Computed values

compound & space group & case & method & remark & result \\
\hline
(001)-oriented Al₂Au₂Sm surface & P4/nmm & Au termination above 2 Al & DFT-r2SCAN & - & workfunction 4.66 eV \\
Bi₂Se₂S & Pnma & selenium monovacancy (VSe), on the 4c site with fractional coordinates (0.22, 0.25, 0.3) & DD-RSH-CAM & further charges may be stable & transition level ε(0/+2) measured from the VBM 1.36 eV; transition level ε(0/+2) measured down from the CBM 0.11 eV \\
AgZn2AlSe4 & I-42m & (101) surface, ending in half a plane of Ag over Se & DFT-r2SCAN & - & position of filled surface states above the valence band edge 0.11 eV; isotropic part of the surface stress tensor (positive for tension) -0.1 N/m \\
Y₂O₃ & - & diffusion of interstitial titanium, bixbyite, doubly positive, unpaired electrons: 2 & RPA+ on r2SCAN's orbitals & this method missed its lab check & energy barrier for migration in three dimensions 2.04 eV \\
(001)-oriented PtCo surface & Pmma & Co termination above Pt & DFT-r2SCAN & - & isotropic part of the surface stress tensor (positive for tension) 0.2 N/m \\
RhLaCa & R3̄m & - & r2SCAN+rVV10 & - & nearest-neighbour bond length d(La–Rh) 2.73 Å; nearest-neighbour bond length d(Ca–Rh) 2.93 Å \\
(100)-oriented Al₄Sc₂Sr₆O₁₅ surface & C2 & O termination above O and SrScO, from the bulk band edges & DFT-r2SCAN & - & IP 6.30 eV \\
FeB-type ZrSi & - & dilute Co solute & DFT-r2SCAN & it replaces Si; with a chemical potential of -1.24 eV for the replaced atom & solution energy referenced to the solute's elemental chemical potential 0.18 eV \\
(010)-oriented CrAgF₇ surface & Pnma & 2 F termination above AgCrF₃, from the bulk band edges & DFT-HSE06 & - & IP 9.64 eV \\
Sb₂Se₃ & C2/m & Sb and Se on each other's sites, charge: 0 & r2SCAN+rVV10 & - & close anti-site pair energy 1.81 eV \\
Al₈Mn₄Ho & I4/mmm & dilute In solute & DFT-r2SCAN & it replaces Al & E_sol at the solubility limit 0.69 eV; volume change of the host lattice 7.7 Å³ per solute atom \\
SrMnAsF & P4/nmm & (102) surface, ending in MnF over As, from the bulk band edges & DFT-HSE06 & - & EA 2.10 eV \\
Bi₀.₂₅Gd₁.₇₅Sn₂O₇ & Fd3̄m & random alloy & DFT-HSE06 & - & computed E_gap 4.50 eV \\
(101)-oriented BaP₄Te₂ surface & Pnma & a half-occupied layer of Te termination above Ba, from the bulk band edges & DFT-HSE06 & - & IP 4.72 eV \\
(101)-oriented SnGa₄Sb₂Se surface & I4̄2m & Sb termination above Ga and Sn, from the bulk band edges & r2SCAN+rVV10 & - & EA 4.37 eV \\
Mo₂SeS₃ & P3m1 & rhenium substitutional on molybdenum (ReMo), 1b position, fractional coordinates 1/3, 2/3, 0.49 & r2SCAN+rVV10 with HSE06 band edges & further charges may be stable & number of unpaired electrons in the +1 charge state 0.00; number of unpaired electrons in the 0 charge state 1 \\